First-principles data

With HSE06, we obtain for Ag$_{4}$Zn$_{5}$(100) surface in I4/mmm (t$_{film}$ = 8.2 Å) a workfunction of 4.04 eV.